Calculations on Zr₅₀Al₁₉Si₃₁ metallic glass with r²SCAN (remark: a learned potential made the glass; not converged) yield a thermopower S at T = 300 K of -0.1 uV/K.
With r²SCAN, we obtain for W₅₄Ta₃₈Ir₈ metallic glass (remark: a learned potential made the glass; some cells are partly ordered; not converged) a thermopower S at T = 300 K of 2.1 uV/K.
Calculations on Zr₅₉Ta₃₄Ni₇ metallic glass with r²SCAN (remark: a learned potential made the glass; not converged) yield a thermopower S at T = 300 K of 2.7 uV/K.
Calculations on W₇₆B₂₄ metallic glass with r²SCAN (remark: a learned potential made the glass; not converged) yield a thermopower S at T = 300 K of -3.1 uV/K.
With r²SCAN, we obtain for Mo₇₉Ge₂₁ metallic glass (remark: a learned potential made the glass; some cells are partly ordered; not converged) a thermopower S at T = 300 K of -0.5 uV/K.
Calculations on Cu₇₀Zr₁₈Si₁₂ metallic glass with r²SCAN (remark: a learned potential made the glass; not converged) yield a thermopower S at T = 300 K of 3.8 uV/K.
With r²SCAN, we obtain for amorphous Zr69Ca19B7P5 (remark: a learned potential made the glass; the alloy has partly unmixed; not converged) a thermopower S at T = 300 K of 0.7 uV/K.
Calculations on a-Ta₆₀Hf₃₅N₅ with r²SCAN (remark: a learned potential made the glass; some cells are partly ordered; not converged) yield a thermopower S at T = 300 K of 2.3 uV/K.